With DFT-PBEsol, we obtain for the (100) surface plane of SrAuZn3 intermetallic in I4mm, #107 (4.3 Å slab) an E_surf of 0.9 J/m^2.

With DFT (r2SCAN), we obtain for a copper atom occupying a hafnium lattice site in rock-salt HfN (sublattice concentration 1/27) an a of 4.524 Å, a doped-site bond distance d_avg, averaged over the 6 nearest neighbours of 2.349 Å and a lattice volume change on a per-atom basis of -0.093 %.